crystal & method & remark & hole barrier [eV] \\
\hline
Zr$_{3}$Ta gate electrode on a-SiO$_{2}$ & r2SCAN with HSE06 band edges & a learned potential made the glass; doubtful & 5.639 \\
LiPd (0001)/bismuth selenide (0001) Schottky contact & r2SCAN+rVV10 with HSE06 band edges & this method failed a lab check: a barrier's change between two metals on one substrate & 1.46 \\
film of a-Ta$_{0.9}$Hf$_{0.1}$O$_{2.45}$ on gallium nitride & r2SCAN with hybrid band edges & a learned potential made the glass & 1.128 \\
film of a-La$_{0.8}$Mg$_{0.2}$O$_{1.4}$ on 4H-SiC & r2SCAN with hybrid band edges & a learned potential made the glass & 2.025 \\
crystalline Mo3ScN4 on amorphous Al2O3 & r2SCAN with HSE06 band edges & a learned potential made the glass; doubtful & 4.633 \\
AgAl on amorphous ZrO2 & r2SCAN with HSE06 band edges & a learned potential made the glass; doubtful & 4.211 \\
Ag3Ru on amorphous Al2O3 & r2SCAN with HSE06 band edges & a learned potential made the glass; doubtful & 4.168 \\
amorphous Zr0.8Ti0.2O1.22N0.52 on GaN & r2SCAN with hybrid band edges & a learned potential made the glass & 0.253 \\